pristine Pt(111), O atom (bonded to H and C) of intact adsorbed acetic acid, adsorption density 0.94 nm⁻² by r2SCAN ΔSCF on r2SCAN+rVV10 geometries => O 1s core-level binding energy (CLBE, Fermi-level reference, aligned to one measured peak) 533.01 eV
TiN (space group Fm-3m), added Cd atom, having taken the site of one Ti, which it pushed off by DFT-r2SCAN => partial charge on cadmium from Bader analysis 0.88 e, Cd site moment, m(Cd) 0 μ_B, relaxation volume ΔV_rel 28.4 Å3, nearest Cd–N separation 2.06 angstrom, nearest Cd–Ti separation 2.32 angstrom
atomic H adsorbed on Al-terminated RuAl(100) precovered with 3.1 (Cp) per nm², slab cell with a surface area of 1.61 nm² by r2SCAN+rVV10//rev-vdW-DF2 (remark: the same calculation in rev-vdW-DF2 missed its lab check on clean surfaces; the clean surface's cell may differ in width) => ΔE_ads relative to the clean surface (positive = weaker adsorption) -0.15 eV
non-crystalline In–Ga–Zn oxide with [In]:[Ga]:[Zn] = 3:1:1, O atom (bonded to 1 In and 2 Ga at 1.82 to 2.25 Å), melt-quench model no. 7, without defects by DFT-r2SCAN (remark: such values missed their lab check; a learned potential made the glass) => ¹⁷O quadrupole coupling constant (C_Q) 3.94 MHz, EFG asymmetry parameter η 0.63
amorphous Ga-Zn oxide (Ga:Zn = 2:1), Zn atom (bonded to 4 O; 3.82 Å from the defect) at interstitial H (charge -1; as H on metal; nearest metals Ga at 1.6 Å, Ga at 2.0 Å, Ga at 2.5 Å, Ga at 3.1 Å and Zn at 3.4 Å) by DFT-r2SCAN (remark: not checked against measurements; a learned potential made the glass; usually not the lowest form at this charge; without the cell's charged background, about 0.2 eV higher per unit of positive charge; with the core hole its sign may differ) => initial-state zinc 1s core-electron binding energy minus its mean value in the film without defects -0.18 eV, initial-state Zn 1s core-level binding energy shift relative to the same atom in the defect-free structure -0.08 eV
non-crystalline In–Ga–Zn oxide with [In]:[Ga]:[Zn] = 4:2:3, H atom (neighbours In at 1.80 Å (which has 4 O), Zn at 1.85 Å (3 O); nearest O at 2.80 and 2.81 Å) at an O vacancy holding one H (charge 0; as H on metal; the missing O was bonded to 2 In and 1 Zn; nearest metals Zn at 1.8 Å, In at 1.8 Å, In at 3.3 Å, Ga at 3.5 Å and In at 3.5 Å) by DFT-r2SCAN (remark: not checked against measurements; a learned potential made the glass; it may ionize in a larger cell; this form is never the stable one in HSE06) => ¹H Fermi contact hyperfine coupling 21.9 MHz, principal ¹H hyperfine coupling constant of least magnitude 21.1 MHz, middle eigenvalue of the ¹H hyperfine matrix (ordered by magnitude) 21.5 MHz, ¹H hyperfine coupling tensor principal component (largest in magnitude) 23.2 MHz
bilayer of H-WSeTe (Se-W-Te from the bottom) on H-WSeTe (Te-W-Se from the bottom) in AbA CbC stacking, sites labeled bottom to top, uppercase for anions and lowercase for cations by optB86b-vdW (remark: not checked against measurements) => interlayer shear mode (SM) frequency for rigid layers 12.0 cm^-1, layer-breathing mode (LBM) frequency for rigid layers 22.2 cm^-1
ZB GaN containing 12.5% strontium and 12.5% zirconium (cation basis), fully relaxed Ga36Sr6Zr6N48 supercell, one special quasi-random structure by HSE06 on r2SCAN+rVV10 geometries (remark: not checked against measurements; sensitive to the k-mesh or electronic state) => relative energy (wurtzite phase = 0) 48.2 meV per formula unit
bare Mo(110) surface, band of the antisymmetric W-Cl stretch of Cl bonded to Mo and W (one mode per cell) at the reacting site before the step WCl4* → WCl3* + Cl* (earlier: WCl5 dissociates at its bond to Cl), 1.1 nm² per periodic cell by rev-vdW-DF2 => average length of the stretching bonds 2.400 angstrom
zinc-blende GaAs (space group F-43m), Be dopant on a Ga site adjacent to a Sn dopant on a Ga site, lowest-energy structure taken separately for each charge by DFT-HSE06 => ΔE^f (q = 0, hydrostatic, ΔV/V_0 = -1.5%) -19 meV, ΔE^f (q = 0, hydrostatic, ΔV/V_0 = +1.5%) 17 meV, formation energy relative to the unstrained crystal at -2% biaxial strain in the (001) plane, most stable orientation, defect charge 0 -33 meV, formation energy relative to the unstrained crystal at +2% biaxial strain in the (001) plane, most stable orientation, defect charge 0 23 meV, formation energy at -1% strain under [110] uniaxial stress relative to the unstrained crystal, charge state 0, energetically most favourable orientation -8 meV, formation energy at +1% strain under [110] uniaxial stress relative to the unstrained crystal, charge state 0, energetically most favourable orientation 6 meV
fluorinated (001)-oriented m-HfO2 slab with 7.6 bridge-bonded F atoms per nm², C atom (bonded to 3 H and N; one of 2 alike) of intact adsorbed SiMe3(NMe2), adsorption density 0.95 nm⁻² by r2SCAN ΔSCF on r2SCAN+rVV10 geometries (remark: not checked against measurements; one of several forms of this termination; the surface is metastable, as it has a lower form) => C 1s core-level shift relative to C bonded to 3 H and one N in gas-phase SiMe3(NMe2) -0.25 eV, C 1s core-electron binding-energy shift excluding final-state relaxation, relative to C coordinated by 3 H and N in gas-phase SiMe₃(NMe₂) 0.95 eV, core-hole screening contribution to the C 1s BE shift with respect to C bonded to 3 H and one N in the free Me3SiNMe2 molecule -1.20 eV
bare Cu(100), ordered monolayer of the alcohol C4H10O (R-OH → RO* + ½ H2, R = butyl), 5.26 molecules per nm², 2 per cell by r2SCAN+rVV10 on rev-vdW-DF2 geometries (remark: not checked against measurements) => reaction energy per molecule relative to the uncoated surface and gas-phase molecules (negative = favorable) -0.91 eV, work function of the unfunctionalized surface 4.67 eV
Ge-doped α-Ga2O3 (space group R-3c), 1.56% Ge on the Ga sublattice, 6.5×10²⁰ cm⁻³, periodically doped with neutral impurities, r2SCAN cell parameters from before doping, excluding SOC by LAK on r2SCAN geometries (remark: not checked against measurements) => dopant-induced VB edge shift (host-core reference) -0.019 eV, Bloch spectral weight of the VB edge 98 %, Ge-projected weight of the valence-band edge 0.0 %, CBM shift upon doping, with host-core alignment -0.073 eV, Bloch spectral weight of the CB edge 99 %, Ge character of the CBM 2.0 %
single WSe2 sheet, one impact of a neutral 25 eV Ar atom, perpendicular impact, aimed 0.51 Å laterally from a surface Se at the very top and 1.48 Å from a W atom 1.7 Å beneath the top, 0 K slab, at the instant of greatest force on the projectile by PBEsol on r2SCAN geometries (remark: not checked against measurements; one trajectory, not a mean) => E_pot relative to the resting slab plus the isolated projectile 15.14 eV
Ta at the Σ9 (221)[1-10] symmetric tilt grain boundary in fcc Rh, 1.15 solute atoms per nm² by DFT-PBEsol (remark: the same calculation in r2SCAN missed its lab check) => minimum segregation energy over all sites, relative to the most stable bulk Rh site (negative if bound) -0.22 eV
gas-phase reaction CuI + CH3CH(CH3)OH → Cu(CH3CH(CH3)O) + HI by ωB97X-D3(BJ) => internuclear separation of the reacting Cu–I bond in the first reactant 2.37 angstrom, Mayer bond order of the reacting Cu-I bond in the first reactant 1.04, Cu Hirshfeld charge (first reactant) 0.36 e, second reactant's reacting H–O bond length 0.96 angstrom, MBO(H–O) for the reacting bond in the second reactant 0.98
monoclinic ZrO2, Ga dopant on a Zr site, spin state with total moment 1 μB for defect charge 0 and 0 μB for defect charge -1 by r2SCAN + one-dimensional multiphonon theory with HSE06 coupling (remark: the same atoms are lower as another defect; the host also self-traps holes; from an extrapolated curve; such values missed their lab check badly, and real capture can be far faster) => direct multiphonon hole capture cross-section at 300 K, charge state -1 4.3e-15 cm²
amorphous In-Zn-O with In:Zn = 1:1, hydroxyl's O at interstitial H (charge -1; with two electrons trapped on metals) by r2SCAN ΔSCF (remark: a learned potential made the glass; most sites may ionize in a larger cell; some sites aren't minima in HSE06; most sites include a lasting rearrangement of the glass; most sites are probably less stable than at charge +1) => 1σ of the O 1s CLS (N = 30 sites) 0.44 eV
(V_O + H) near the interface of polar-oriented Al0.25Ga0.75N with overlying SiO2, Al0.25Ga0.75N(0001) metal face/a-SiO2 interface 1, 1.0 Å into the SiO2 by DFT-HSE06 (remark: one site in one model; this method missed its lab check) => isotropic Si-29 hyperfine coupling constant of the atom with the largest spin density, charge state 0 -1220.8 MHz
interstitial Ir atom in phosphosilicate glass with P/Si ratio 1/8, q = +3 e, Fermi level in mid-gap, arithmetic mean over the global-minimum sites of the cells by PBEsol on r2SCAN geometries (remark: not checked against measurements; the glass is a bond-switching model) => heat of solution relative to bulk Ir 10.44 eV, solution energy relative to a free iridium atom 2.06 eV
non-crystalline In–Ga–Zn oxide with [In]:[Ga]:[Zn] = 1:1:4, Zn atom (bonded to 4 O at 1.95 to 2.07 Å), melt-quench model no. 6, without defects by DFT-r2SCAN (remark: such values missed their lab check; a learned potential made the glass; the sign means little, as η is near 1) => ⁶⁷Zn NQCC (C_Q) 12.6 MHz, EFG asymmetry parameter η 0.94
HCHO adsorbed on Ru(0001) precovered with 1.3 hfac per nm², 1.59 nm² cell, hfac: hexafluoroacetylacetonate by RPBE//rev-vdW-DF2 (remark: the same calculation in rev-vdW-DF2 missed its lab check on clean surfaces) => adsorption energy E_ads (negative = bound) -0.58 eV
amorphous In-Ga-Zn oxide (In:Ga:Zn = 1:3:6), O atom (bonded to 4 Zn; 3.88 Å from the defect) at an O vacancy (charge +2; the missing O was bonded to 1 Ga and 3 Zn; nearest metals Zn at 2.2 Å, Ga at 2.3 Å, Zn at 2.5 Å, Zn at 2.6 Å and Ga at 3.1 Å) by HSE06 on r2SCAN geometries (remark: such values missed their lab check; a learned potential made the glass; includes a lasting rearrangement of the glass) => ¹⁷O quadrupole coupling constant (C_Q) 2.22 MHz
the reaction MoCl5* + SiCl3* → MoCl4* + SiCl4* on Si-terminated hexagonal MoSi2(10-11) by optB88-vdW//rev-vdW-DF2 (remark: the same calculation in rev-vdW-DF2 missed its lab check; the surface itself rearranges; further bonds break past the saddle) => activation energy relative to the separately adsorbed reactants 0.93 eV
alpha-GaN, Sn dopant on a Ga site adjacent to a F interstitial, charge +1, spin 1/2, about C1 symmetry, nucleus: Ga with 4 N at 1.89 to 1.95 Å, 1.89 Å from the atom with the most spin by PBEsol on HSE06 geometries (remark: the isotropic part lacks core polarization) => ⁶⁹Ga isotropic hyperfine coupling -88.6 MHz, ⁶⁹Ga anisotropic hyperfine parameter b (A∥ = a + 2b) 2.03 MHz
amorphous In-Ga-Zn oxide (In:Ga:Zn = 2:1:3), Zn atom (neighbours O at 1.96, 2.11, 2.15, 2.18 and 2.18 Å; nearest metal Ga at 2.84 Å; 2.64 Å from the defect) at interstitial H (charge +1; as a hydroxyl; nearest metals Zn at 2.4 Å, Ga at 2.4 Å, In at 2.4 Å, Zn at 2.6 Å and In at 2.7 Å) by DFT-r2SCAN (remark: such values missed their lab check; a learned potential made the glass; includes a lasting rearrangement of the glass) => ⁶⁷Zn NQCC (C_Q) 24.4 MHz, EFG asymmetry parameter η 0.47
unsupported monoclinic θ-Al2O3(010) film (C2/m, 10 cation layers), Miller indices referred to a 11.8 × 2.9 × 5.6 Å cell, 3 H2O adsorbed per 64 Å² surface cell on each side by one-shot HSE06 on r2SCAN+rVV10 orbitals and geometries (remark: the same calculation in r2SCAN+rVV10 missed its lab check) => surface formation energy (mean of both faces, relative to the crystal and free H2O at 0 K) 0.5 J/m2, E_ads per H2O on the clean slab (negative if exothermic) -1.627 eV
rutile GeO2, Cr dopant on a Ge site, charge -1, spin 3/2, about D2h symmetry, nucleus: O with 2 Ge at 1.84 Å and 1 Cr at 1.96 Å, 1.96 Å from the atom with the most spin, mean of 2 alike by DFT-HSE06 => N_p↑ − N_p↓ in the atom's PAW sphere -0.002 electrons
clean Ge(111)-2x2, adatom model, reaction SnCl4(g) → SnCl3* + Cl* (dissociative adsorption; SnCl3 goes to the Ge rest atom and Cl to the Ge adatom) at an adatom and the nearest rest atom (bare Ge and bare Ge), in-plane supercell area 1.66 nm² by transition-state theory on r2SCAN+rVV10 (remark: this method missed its lab check on barriers) => log10 of the rate coefficient in s⁻¹ for crossing the barrier out of the adsorbed state at 300 °C 11.7, log10 of the rate coefficient in s⁻¹ for crossing the barrier out of the adsorbed state at 400 °C 11.8, log10 of the rate coefficient in s⁻¹ for crossing the barrier out of the adsorbed state at 500 °C 11.8
amorphous In-Ga-Zn oxide (In:Ga:Zn = 5:1:3), In atom (bonded to 5 O; 2.84 Å from the defect) at an O vacancy (charge 0; the missing O was bonded to 3 In and 1 Zn; nearest metals Zn at 1.7 Å, In at 2.0 Å, In at 2.2 Å, In at 2.8 Å and Zn at 3.0 Å) by DFT-r2SCAN (remark: such values missed their lab check, which had only other elements; a learned potential made the glass; it may ionize in a larger cell) => C_Q (e²qQ/h) of ¹¹⁵In -307 MHz, EFG asymmetry parameter η 0.34
reaction SiH3CH3* → CH3* + SiH3* on Co/Si-terminated CoSi(100) precovered with 3.2 Me-amd per nm², 1.56 nm² cell, Me-amd: N,N'-dimethylacetamidinate by harmonic transition-state theory on rev-vdW-DF2 (remark: this method missed its lab check on clean surfaces' barriers; the layer has a lower arrangement that the search missed) => log10 of the backward rate constant in site⁻¹ s⁻¹ at 300 °C and unit coverages 1.3, log10 of the reactive uptake coefficient at 300 °C, excluding site blocking by the layer -11.2
parallel-stacked InTe bilayer (GaSe structure) along the AbbA BccB → AbbA CaaC sliding path, sites labeled bottom to top, uppercase for anions and lowercase for cations by rev-vdW-DF2 (remark: not checked against measurements) => cell parameter a (kept at the isolated-layer value) 4.324 angstrom, change in the electrostatic potential jump, upper minus lower vacuum 88.6 mV, switchable 2D polarization (half the absolute change in out-of-plane dipole moment per unit area) 0.392 pC/m, C11 component of the monolayer's 2D stiffness tensor 43.7 N/m, C12 component of the monolayer's 2D stiffness tensor 11.2 N/m